DFT results

compound	symmetry	method	speed of sound (longitudinal, polycrystalline) [km/s]	transverse sound velocity vt of the polycrystalline aggregate [km/s]	Debye characteristic temperature from elastic data [K]	observed
ordered Ga0.6Al0.4P0.8As0.2	Cm	PBEsol	6.298	3.602	433.8	-
rock-salt ScN	Fm-3m	RPBE	9.576	5.925	854.7	Debye temperature = 721 K
Al2Ga2SbAs3	Cmm2	PET-OMat-S (machine-learned potential)	4.881	2.860	321.8	-
Pt	Fm-3m	SevenNet-l3i5 (machine-learned potential)	3.963	1.660	223.1	longitudinal speed of sound = 3.96 km/s (polycrystal, 293 K), transverse speed of sound = 1690 m/s (fcc), Debye temperature = 240 K (calorimetric, low-temperature limit)
cubic GaSb	-	PET-MAD-S 1.6 (machine-learned potential)	3.976	2.286	246.2	longitudinal speed of sound = 4.3 km/s, transverse speed of sound = 2.52 km/s, Debye temperature = 266 K (referred to 0 K)
rock-salt NaF	Fm-3m	vdW-DF-cx	5.500	3.339	466.8	longitudinal speed of sound = 5.66 km/s (rock salt, polycrystal), transverse speed of sound = 3.34 km/s (rock salt, polycrystal), Debye temperature = 492 K (NaCl structure, from elastic constants, near 0 K)
InGaAlN3	P21	PBEsol	7.162	3.966	571.0	-
In2GaAsP2	Cc	PET-OMat-S (machine-learned potential)	4.662	2.661	299.5	-
zinc-blende AlAs	F-43m	GFN1-xTB (tight binding)	5.149	2.655	317.3	longitudinal speed of sound = 5.7 km/s (approximate, derived from GaAs/AlAs superlattice line frequencies with elastic model, along growth axis, Raman folded acoustic phonons), Debye temperature = 416 K (single crystal)
ordered HfSn0.5Ge0.5O4	Immm	PBEsol	6.591	3.551	521.3	-
ordered In0.2Ga0.4Al0.4P	Imm2	LDA	6.316	3.543	426.7	-
ordered AlAs0.25P0.75	P-43m	GFN1-xTB (tight binding)	6.629	3.659	437.1	-